Simulation summary

* MAX-phase Ta2GaC, Lu-on-Ta substitution (LuTa), 1 in every 16 substituted: DFT-PBEsol ΔE_sub -0.1 eV
* PbSnS2 in R3m, N substituting for S (6-fold site), 1 in 14: hybrid DFT (HSE06) (remark: doubtful: it includes the strain energy of another functional's geometry) ΔE_sub 3.6 eV